Simulation summary

Task: estimate the HSE06 ΔSCF on r2SCAN geometries result for the complex formed by the copper interstitial and calcium replacing aluminum (Cu_i–Ca_Al) in α-Al2O3 (charge 0, atom: Cu with 6 O at 2.01 to 2.13 Å and 2 Al at 2.17 to 2.29 Å, part of the defect) (remark: such values missed their lab check, which had only other elements).
Answer: core-level Cu 2p binding-energy shift (relative to Cu on Al's site at charge -2) 2.49 eV